DFT results

Formula, Space group, System, Method, Remark, Workfunction [eV]
orthorhombic SbSeZr, "Immm, No. 71", "(100)-oriented surface, slab thickness = 5.6 Å", DFT (PBEsol), -, 3.57
rhombohedral lanthanum iron tin oxide La₂FeSnO₆, "R-3, No. 148", "(11-20)-oriented surface, slab thickness = 8.7 Å", HSE06 hybrid DFT, not the ground state; doubtful: the cell's symmetry or starting geometry may have kept it from a lower structure, 4.67
tetragonal intermetallic Mg₂Pd, "I4/mcm, No. 140", "(101)-oriented surface, slab thickness = 4.2 Å", HSE06 hybrid DFT, doubtful, 3.59
trigonal strontium yttrium platinum phosphide SrYPt₂P₂, "P-3m1, No. 164", "(11-20)-oriented surface, slab thickness = 4.1 Å", DFT-LDA, -, 3.68